Calculated properties

InGaZnO4 in a low-density amorphous state at 5.53 g/cm³, O atom (bonded to 1 In, 1 Ga and 1 Zn; 2.79 Å from the defect) at an O vacancy holding one H (charge -1; as H on metal; the missing O was bonded to 1 In and 2 Ga; nearest metals Ga at 1.6 Å, In at 2.3 Å, Ga at 2.6 Å, Zn at 3.5 Å and Ga at 3.5 Å) / LAK on r2SCAN geometries (remark: such values missed their lab check; a learned potential made the glass; metals trap two of the electrons, and in HSE06 such forms are almost never as stable as charge +1; includes a lasting rearrangement of the glass) / ¹⁷O quadrupole coupling constant (C_Q): 4.39 MHz